First-principles data

We ran PBEsol on In$_4$Au in C2/m, no. 12 (+1% biaxial strain parallel to (100)) and found that its a-axis lattice constant is 6.085 angstrom, its unit-cell parameter b is 3.588 angstrom, its unit-cell edge length c is 11.18 angstrom, its volumetric mass density is 9.068 g/cm^3, its average nearest-neighbor distance ⟨d$_{NN}$⟩ is 2.934 angstrom and its d$_{min}$(Au–first shell) is 2.804 angstrom.

We ran PBE+U on CoMnP$_2$O$_7$ in C2, no. 5 and found that its a-axis lattice constant is 6.637 angstrom, its unit-cell parameter b is 8.525 angstrom, its unit-cell edge length c is 4.570 angstrom and its angle between the a and c axes of the conventional cell is 102.7 deg.

When GeSi$_4$C in Imm2, no. 44 is calculated with LDA, the a-axis lattice constant is 3.564 angstrom, the unit-cell parameter b is 3.630 angstrom, the unit-cell edge length c is 15.47 angstrom, the volumetric mass density is 3.268 g/cm^3, the average nearest-neighbor distance ⟨d$_{NN}$⟩ is 2.166 angstrom and the d$_{min}$(Ge–first shell) is 2.113 angstrom.

When Fe$_{12}$Tm$_2$P$_7$ in P$\bar{6}$, no. 174 is calculated with PBE, the a-axis lattice constant is 8.921 angstrom and the unit-cell edge length c is 3.627 angstrom.

We ran PBEsol on Ni$_3$PtFe$_8$ in P$\bar{3}$m1, no. 164 (uniaxial [0001] strain of -1.5%) and found that its a-axis lattice constant is 2.555 angstrom, its unit-cell edge length c is 24.45 angstrom, its volumetric mass density is 9.828 g/cm^3, its average nearest-neighbor distance ⟨d$_{NN}$⟩ is 2.478 angstrom, its d$_{min}$(Fe–first shell) is 2.456 angstrom and its maximum distance from Fe to its first-shell neighbors is 2.652 angstrom.

We ran PBE on TiZrMg$_2$O$_6$ in P4/mmm, no. 123 (P = 5 GPa) and found that its a-axis lattice constant is 5.548 angstrom, its unit-cell edge length c is 3.958 angstrom, its volumetric mass density is 3.866 g/cm^3, its average nearest-neighbor distance ⟨d$_{NN}$⟩ is 2.100 angstrom and its average distance from the Mg site to its 12 nearest neighbors is 2.783 angstrom.

When VTa$_2$N$_3$ in P$\bar{6}$, no. 174 is calculated with PBEsol, the a-axis lattice constant is 5.085 angstrom, the unit-cell edge length c is 2.819 angstrom, the volumetric mass density is 11.97 g/cm^3, the average nearest-neighbor distance ⟨d$_{NN}$⟩ is 2.046 angstrom, the d$_{min}$(Ta–first shell) is 2.018 angstrom and the maximum distance from Ta to its first-shell neighbors is 2.128 angstrom.

When FeMnAs in P4/nmm, no. 129 is calculated with PBEsol, the a-axis lattice constant is 3.657 angstrom, the unit-cell edge length c is 5.769 angstrom, the volumetric mass density is 7.995 g/cm^3, the average nearest-neighbor distance ⟨d$_{NN}$⟩ is 2.366 angstrom, the d$_{min}$(Fe–first shell) is 2.338 angstrom and the maximum distance from Fe to its first-shell neighbors is 2.631 angstrom. Experimentally, it has a = 3.735, c = 6.035 Å (Cu2Sb type).

We ran PBE on AgCuHgI4 in P222 (+1% biaxial strain in the (001) plane) and found that its a-axis lattice constant is 6.337 angstrom, its unit-cell parameter b is 6.484 angstrom, its unit-cell edge length c is 6.462 angstrom, its volumetric mass density is 5.501 g/cm^3, its average nearest-neighbor distance ⟨d$_{NN}$⟩ is 2.708 angstrom and its d$_{min}$(Ag–first shell) is 2.862 angstrom.

When FeZn2F6 in P42/mnm is calculated with PBE+U, the a-axis lattice constant is 4.794 angstrom and the unit-cell edge length c is 9.710 angstrom.

When Mo$_2$TiZrSi$_4$ in Pmm2, no. 25 (uniaxial [001] strain of +2%) is calculated with r2SCAN, the a-axis lattice constant is 3.039 angstrom, the unit-cell parameter b is 7.779 angstrom, the unit-cell edge length c is 5.384 angstrom, the volumetric mass density is 5.784 g/cm^3, the average nearest-neighbor distance ⟨d$_{NN}$⟩ is 2.567 angstrom and the d$_{min}$(Mo–first shell) is 2.492 angstrom.

We ran PBEsol on InAuS$_2$ in P3m1, no. 156 and found that its a-axis lattice constant is 4.119 angstrom, its unit-cell edge length c is 6.616 angstrom, its volumetric mass density is 6.422 g/cm^3 and its average nearest-neighbor distance ⟨d$_{NN}$⟩ is 2.461 angstrom.